Computed values

Calculations on Hg3ZnSe2TeS (Pm) with Stillinger-Weber (force field) yield a bulk modulus K of 57 GPa.

Experimentally, bulk Ga2O3 (corundum, R-3c) has a smallest direct gap of 5.32 eV. With PBE0@PBE, we obtain for a (0001)-oriented surface of corundum-type Ga2O3 (9.0 Å thick film) a computed direct gap Eg,dir of 5.463 eV.

As measured, GaSb (F-43m) has an ionisation energy of 4.71 eV (photothreshold). With HSE06, we obtain for a (11-20)-oriented surface of 2H-GaSb (8.6 Å thick film) a valence band maximum below the vacuum level of 5.14 eV.

Calculations on a neutral Y vacancy (site 2 of 3) in monoclinic Y2O3 (C2/m) (30-atom cell, O-rich) with BLYP (remark: doubtful: it includes the strain energy of another functional's geometry) yield an energy of formation of 3.16 eV.